According to r²SCAN+rVV10, polar orthorhombic (Pca21) ZrO2 with Sb on 6.25% of the cation sites and compensating vacancies on 1.56% of the O sites (stress-free, one quasi-random Zr30Sb2O63 cell) has a mean BEC of Sb of 4.45 e, a mean BEC of Zr of 5.39 e and a mean BEC of O of -2.71 e.
According to r²SCAN+rVV10, antimony-doped ZrO2, monoclinic P21/c polymorph, 18.8% cation-site substitution, 4.69% of O sites vacant as compensation (stress-free, one quasi-random Zr26Sb6O61 cell) has a mean BEC of Sb of 4.14 e, a mean BEC of Zr of 5.40 e and a mean BEC of O of -2.71 e.